Pb7S2Se5 in C2/m, no. 12, Bi incorporated on the S sublattice (BiS), sublattice concentration 1/6
functional: r2SCAN
calculated widest gap near the Fermi level: 0.489 eV
calculated gap between filled and empty levels: 0.000 eV

Sc2GeO5 in C2/c, no. 15
functional: OFR2
calculated widest gap near the Fermi level: 4.401 eV
calculated gap between filled and empty levels: 4.401 eV